First-principles data

Task: estimate the rev-vdW-DF2 result for Ru(CH3COCHCOCH3)3 on the Al/Ru-terminated (110) facet of RuAl (acac: acetylacetonate).
Answer: shortest bond from adsorbate Ru to surface Ru 2.64 Å, shortest bond from adsorbate Ru to surface Al 2.66 Å, shortest bond from adsorbate C to surface Ru 2.17 Å, shortest bond from adsorbate O to surface Al 1.91 Å, shortest bond from adsorbate O to surface Ru 2.05 Å and longest C-C bond length within the adsorbate 1.52 Å